Calculated properties

[PBEsol] tetragonal Mg3CuAg2 (P4/mmm), lattice parameters set to Mg3AuAg2 values: e-ph resistivity at 300 K (I ∥ ab) = 4.793 micro-ohm cm, phonon-induced electrical resistivity in the c direction at 300 K = 5.268 micro-ohm cm, electron-phonon interaction constant lambda = 0.288, mean free path of electrons at 300 K = 19.86 nm